Simulation summary

Q: What does PBEsol+DMFT give for v_O (q = 0) in Cu6MgO8 (Fm-3m) (30-atom cell)?
A: The largest lasting moment of a d shell in the paramagnet is 0.404 μB and the largest instantaneous moment of a d shell is 0.903 μB.

Task: estimate the WC result for the (10-10) AgPt2Mg6 surface (P-3m1) (15.9 Å film).
Answer: work function 2.95 eV